| formula | space group | functional | largest principal component of the Born dynamical charge on vanadium [e] |
|---|---|---|---|
| tetragonal V2MnAg2O7 | P-421m | derived from Berry phases for the Born charges (r2SCAN+U) | 4.54 |
| InV3O8 | P1 | derived from Berry phases for the Born charges (r2SCAN+U) | 6.66 |
| cubic V2TiO4 | Fd-3m | derived from Berry phases for the Born charges (r2SCAN+U) | 2.01 |
| Ti2V4O9 | P-3c1 | derived from Berry phases for the Born charges (r2SCAN+U) | 4.96 |
| tetragonal VMg4O5 | I4/m | derived from Berry phases for the Born charges (r2SCAN+U) | 1.84 |
| Al4V2O9 | P-3c1 | derived from Berry phases for the Born charges (r2SCAN+U) | 3.70 |
| triclinic V4MgO10 | P-1 | derived from Berry phases for the Born charges (r2SCAN+U) | 7.32 |
| BiMnVO5 | P-1 | derived from Berry phases for the Born charges (r2SCAN+U) | 4.47 |